{"formula": "tetragonal Ta5Nb4Ir", "sg": "P4/mmm, tetragonal", "xc": "DFT (r2SCAN)", "electrons per atom (filled shells, Ta 5d)": 3.9, "band centre from the Fermi level (filled shells, Ta 5d) [eV]": -1.96, "electrons per atom (filled shells, Nb 4d)": 4.3, "band centre from the Fermi level (filled shells, Nb 4d) [eV]": -1.76, "electrons per atom (filled shells, Ir 5d)": 7.9, "band centre from the Fermi level (filled shells, Ir 5d) [eV]": -3.71}
{"formula": "Mg2Ag8Zn", "sg": "Imm2", "xc": "DFT (r2SCAN)", "interband ε2 (0.5 eV)": 105, "interband ε2 (0.75 eV)": 39, "interband ε2 (1 eV)": 19, "interband ε2 (1.25 eV)": 12, "interband ε2 (1.5 eV)": 13, "interband ε2 (2 eV)": 4.6}
{"formula": "hexagonal Hf6AuBi2", "sg": "P-62m, hexagonal", "xc": "DFT (r2SCAN)", "formation energy [eV/atom]": -0.27}
{"formula": "tetragonal Au6ZnBi", "sg": "P4/mmm, tetragonal", "xc": "DFT (r2SCAN)", "unscreened plasma energy of free electrons [eV]": 5.93, "least unscreened plasma energy over polarisations [eV]": 5.22, "lowest plasmon [eV]": 10.65, "plasmonic quality −ε1/ε2 at 633 nm": 1.0, "sunlight absorbed by an opaque piece [%]": 26, "daylight through a 10 nm film [%]": 27}